| compound | case | theory | remark | result |
|---|---|---|---|---|
| a-In–Ga–Zn–O with cation ratio In:Ga:Zn = 1:3:6 | O atom (of a hydroxyl; neighbours Zn at 1.97 Å (which has 4 O), In at 2.14 Å (5 O); H at 0.970 Å; 0.97 Å from the defect) at interstitial H (charge +1; as a hydroxyl; nearest metals Zn at 2.5 Å, Zn at 2.5 Å, In at 2.7 Å, Ga at 2.9 Å and Zn at 3.0 Å) | LAK ΔSCF on r2SCAN geometries | a learned potential made the glass; the structure isn't a minimum in HSE06; without the cell's charged background, about 0.2 eV higher per unit of positive charge | O 1s chemical shift in binding energy, referenced to the average of all O sites in the defect-free film 1.38 eV |
| the reaction RuF5* + Al* → RuF4* + AlF* on Al-terminated RuAl(100) | - | harmonic transition-state theory on rev-vdW-DF2 | this method missed its lab check on barriers; the saddle is only one stage's, and another may be higher; DFT didn't follow the whole path | log10 of the forward reaction rate per site in s⁻¹ at unit coverages and 200 °C 9.3; log10 of the forward reaction rate per site in s⁻¹ at unit coverages and 300 °C 9.9; log10 of the forward reaction rate per site in s⁻¹ at unit coverages and 400 °C 10.3; common logarithm of the rate constant of the back reaction in s⁻¹ per site, at 300 °C and unit coverages -7.0 |